Simulation summary

Task: estimate the DFT-PBEsol result for monoclinic In8P3As4Sb (Pm).
Answer: shear modulus (Hill average) 26.52 GPa, Young's modulus (Hill average) 68.87 GPa, Poisson's ratio (Hill average) 0.299, Vickers hardness (empirical estimate) 4.004 GPa, longitudinal speed of sound in a polycrystal 4.162 km/s and transverse speed of sound in a polycrystal 2.230 km/s

Q: What does SevenNet-l3i5+D3(BJ) (machine-learned potential) give for trigonal Al2Zn2Se5 (P-3m1)?
A: The shear modulus (Hill average) is 17.43 GPa, the Young's modulus (Hill average) is 45.29 GPa, the elastic constant C11 is 87.36 GPa, the elastic constant C12 is 40.15 GPa, the elastic constant C13 is 17.40 GPa and the elastic constant C33 is 44.06 GPa.

Task: estimate the MACE-MPA-0 (machine-learned potential) result for monoclinic CdSbP (C2).
Answer: shear modulus (Hill average) 10.76 GPa, Young's modulus (Hill average) 28.84 GPa, Poisson's ratio (Hill average) 0.340, longitudinal speed of sound in a polycrystal 2.904 km/s, transverse speed of sound in a polycrystal 1.431 km/s and elastic Debye temperature 157.7 K

Q: What does CHGNet 0.3.0 (machine-learned potential) give for monoclinic AlRuO4 (P21/c)?
A: The shear modulus (Hill average) is 69.30 GPa, the Young's modulus (Hill average) is 184.0 GPa, the Poisson's ratio (Hill average) is 0.328, the longitudinal speed of sound in a polycrystal is 7.175 km/s, the transverse speed of sound in a polycrystal is 3.632 km/s and the elastic Debye temperature is 560.4 K.

Task: estimate the DFT (LDA) result for tetragonal Ca2RbCsAsSb (P4mm).
Answer: shear modulus (Hill average) 11.04 GPa, Young's modulus (Hill average) 28.46 GPa, elastic constant C11 45.57 GPa, elastic constant C12 6.90 GPa and elastic constant C13 15.14 GPa

Task: estimate the MACE-MPA-0 (machine-learned potential) result for rhombohedral HfCaSb2 (R3m).
Answer: shear modulus (Hill average) 28.21 GPa, Young's modulus (Hill average) 71.75 GPa, elastic constant C11 82.49 GPa, elastic constant C12 26.86 GPa, elastic constant C13 42.10 GPa and elastic constant C33 88.65 GPa

Q: What does DFT-PBEsol give for monoclinic Al2PdCuTa2 (C2/m)?
A: The shear modulus (Hill average) is 105.7 GPa, the Young's modulus (Hill average) is 267.8 GPa, the Poisson's ratio (Hill average) is 0.266, the longitudinal speed of sound in a polycrystal is 5.491 km/s, the transverse speed of sound in a polycrystal is 3.098 km/s and the elastic Debye temperature is 418.6 K.

Q: What does MACE-MPA-0 (machine-learned potential) give for tetragonal SnTl2ZnAs4 (I-42m)?
A: The shear modulus (Hill average) is 16.34 GPa, the Young's modulus (Hill average) is 44.26 GPa, the elastic constant C11 is 63.35 GPa, the elastic constant C12 is 43.32 GPa, the elastic constant C13 is 44.22 GPa and the elastic constant C33 is 66.35 GPa.

Q: What does DFT-PBEsol give for cubic AgCaSrSb (F-43m)?
A: The shear modulus (Hill average) is 25.36 GPa, the Young's modulus (Hill average) is 63.26 GPa, the elastic constant C11 is 79.08 GPa, the elastic constant C12 is 23.02 GPa, the elastic constant C44 is 23.72 GPa and the Poisson's ratio (Hill average) is 0.247.

Q: What does PET-OMAD-S+D3(BJ) (machine-learned potential) give for tetragonal Hg2CdMgSe4 (I-42m)?
A: The shear modulus (Hill average) is 12.90 GPa, the Young's modulus (Hill average) is 35.82 GPa, the elastic constant C11 is 63.48 GPa, the elastic constant C12 is 50.14 GPa, the elastic constant C13 is 48.88 GPa and the elastic constant C33 is 61.06 GPa.

Q: What does PET-OMAD-S (machine-learned potential) give for tetragonal SnTiTe4 (I-4)?
A: The shear modulus (Hill average) is 6.77 GPa, the Young's modulus (Hill average) is 17.85 GPa, the elastic constant C11 is 18.93 GPa, the elastic constant C12 is 13.03 GPa, the elastic constant C13 is 14.55 GPa and the elastic constant C33 is 28.26 GPa.

Task: estimate the DFT-PBEsol result for monoclinic Li2ThSr2S5 (C2/m).
Answer: shear modulus (Hill average) 29.08 GPa, Young's modulus (Hill average) 73.38 GPa, Poisson's ratio (Hill average) 0.262, longitudinal speed of sound in a polycrystal 4.578 km/s and transverse speed of sound in a polycrystal 2.601 km/s